Formula	System	Method	Result
adsorbed F atom on CoSi2(110) with mixed Co–Si termination	F coverage 4.9 atoms/nm² (4 per cell), most weakly bound adatom at its most stable site, the rest staying adsorbed	rev-vdW-DF2	height of F above the clean surface's top atoms 1.60 Å; distance from F to the nearest Si 1.66 Å; distance from F to the nearest other F of the layer 3.87 Å; Bader charge of F -0.85 e
N-terminated ε-TaN(10-11) slab with F in a subsurface interstitial position	weakest-bound of 8 F_ads per cell (9.5 nm⁻²) taken to its lowest-energy site with depth between 2.15 and 4.3 Å, the rest remaining F_ads	rev-vdW-DF2	height of F above the clean surface's top atoms -5.11 Å; distance from F to the nearest Ta 2.08 Å; distance from F to the nearest N 2.34 Å; distance from F to the nearest other F of the layer 5.81 Å; Bader charge of F -0.76 e